Simulation summary

bare tetragonal SrTiO3(001), SrO-ended, ordered monolayer of the phosphonic acid C8H19O3P (R-PO(OH)2 → RPO3H* + H*, R = octyl, H* on a surface anion), molecules packed at 4.95 per nm², 3 to a cell by optB88-vdW on rev-vdW-DF2 geometries (remark: this kind of calculation missed its lab check; such changes were mostly too negative) → change in work function after coating, taken as the vacuum-level step with band bending neglected 1.76 eV
amorphous Ga-Zn oxide (Ga:Zn = 1:5), O atom (bonded to 1 Ga and 2 Zn; 2.75 Å from the defect) at an O vacancy holding one H (charge -1; as H on metal; the missing O was bonded to 4 Zn; nearest metals Zn at 1.6 Å, Zn at 1.8 Å, Zn at 2.1 Å, Zn at 2.3 Å and Zn at 3.1 Å) by HSE06 on r2SCAN geometries (remark: such values missed their lab check; a learned potential made the glass; it may ionize in a larger cell; metals trap two of the electrons, and in HSE06 such forms are almost never as stable as charge +1; the sign means little, as η is near 1) → oxygen-17 quadrupolar coupling C_Q 3.61 MHz
amorphous HfO2 with 6.7 OH per nm², surface O atom (bonded to 2 Hf, and to Si of the adsorbate; 1.3 Å below the adsorbate-free surface's top heavy atom) beside reacted SiH2 (turned into H3OSi (with OH from the slab, on O)), coverage 0.84 per nm² by r2SCAN on r2SCAN+rVV10 geometries (remark: one small patch, and a learned potential made the glass; other products may be lower) → initial-state Bader charge of O (no core hole) -1.52 e, final-state partial charge on O from Bader analysis, including the charge of the core hole -0.90 e
SiH₂CH₃ adsorbed on Si-terminated tetragonal WSi₂(112) precovered with 4.8 CH₃ per nm², A = 1.24 nm² by rev-vdW-DF2 (remark: this method missed its lab check on clean surfaces; the surface itself rearranges) → E_form (ref. CH₄(g), SiH₄(g), H₂(g)) 0.05 eV